r²SCAN+U run on Ca3MnFe2O8 in P2_1, (100) facet, top layer half a layer of O, then O, from the bulk band edges finished: IP = 6.14 eV
HSE06 hybrid DFT run on TaNbO5 in Cc, (010) facet, top layer 2 O, then O, from the bulk band edges finished: IP = 8.38 eV
HSE06 hybrid DFT run on InV2O6 in P-1, (110) facet, top layer 2 O, then 2 O and V2O, from the bulk band edges finished: IP = 6.94 eV
HSE06 hybrid DFT run on zinc tetracyanonickelate (ZnNi(CN)4) in P4_2/mcm, (100) facet, top layer half a layer of Zn, then 2 N, from the bulk band edges finished: IP = 8.42 eV
HSE06 hybrid DFT run on Mn(OH)Cl in Pnma, (101) facet, top layer Cl, then Cl, from the bulk band edges finished: IP = 7.29 eV
r2SCAN meta-GGA run on LaY7O12 in I212121, (011) surface, ending in YO3 over 2 Y, from the bulk band edges finished: IP = 5.04 eV
r²SCAN+rVV10 run on Cd5TeS4 in R3m, (11-20) facet, top layer Cd5TeS4, then Cd5TeS4, from the bulk band edges finished: IP = 5.02 eV
r²SCAN+rVV10 run on Cd7ZnTe8 in F-43m, (210) facet, top layer Te (out of 3 Te), then Te, from the bulk band edges finished: IP = 5.88 eV
HSE06 hybrid DFT run on Ca3Si8P14 in P2_1/c, (010) facet, top layer 3 P, then 3 Si, from the bulk band edges finished: IP = 5.37 eV
HSE06 hybrid DFT run on Zn2Si2As3P in C2, (11-1) facet, top layer SiAs, then ZnAs, from the bulk band edges finished: IP = 5.53 eV
HSE06 hybrid DFT run on Cs3NpO2Cl4 in C2/c, (100) surface, ending in half a plane of Cs over Cl, from the bulk band edges finished: IP = 5.18 eV
r²SCAN+rVV10 run on C8H2Mn2O6 in R-3, (11-20) surface, ending in MnO over O, from the bulk band edges finished: IP = 4.64 eV
r2SCAN meta-GGA run on Na2Mg2FeH8 in Pbam, (010) facet, top layer H, then NaH, from the bulk band edges finished: IP = 4.01 eV
HSE06 hybrid DFT run on FeMo2S4 in C2/c, (001) surface, ending in half a plane of Fe over S, from the bulk band edges finished: IP = 3.98 eV
r2SCAN meta-GGA run on Fe2Se3S in Pm, (100) facet, top layer Se, then Fe, from the bulk band edges finished: IP = 5.47 eV
r2SCAN meta-GGA run on LaSb3O9 in Cmcm, (110) facet, top layer half a layer of O, then half a layer of Sb, half a layer of O and 2 O, from the bulk band edges finished: IP = 7.58 eV
r²SCAN+rVV10 run on Ba3In2P4 in C2/c, (001) facet, top layer half a layer of Ba, then In, from the bulk band edges finished: IP = 3.52 eV
r2SCAN meta-GGA run on hexagonal beryllium nitride, (10-10) facet, top layer Be2N, then Be2N2, from the bulk band edges finished: IP = 5.19 eV
HSE06 hybrid DFT run on SRO (SrRuO3) in P2_1/m, (001) facet, top layer O, then Sr, from the bulk band edges finished: IP = 5.98 eV
HSE06 hybrid DFT run on NASICON-type AgSn2(PO4)3, (10-14) facet, top layer O, then O and Sn, from the bulk band edges finished: IP = 8.40 eV
r2SCAN meta-GGA run on Sr5Mo2N7 in P-1, (001) facet, top layer Mo, then N, from the bulk band edges finished: IP = 3.57 eV
HSE06 hybrid DFT run on CaC2O4 in Pmna, (100) surface, ending in 2 O over C, from the bulk band edges finished: IP = 8.30 eV
HSE06 hybrid DFT run on barium tellurate (BaTeO4) in P2_1/c, (100) facet, top layer O, then Ba, from the bulk band edges finished: IP = 6.12 eV
r2SCAN meta-GGA run on K3NdV2O8 in P2_1/m, (100) facet, top layer half a layer of K, then O, from the bulk band edges (remark: 4f levels left out) finished: IP = 5.10 eV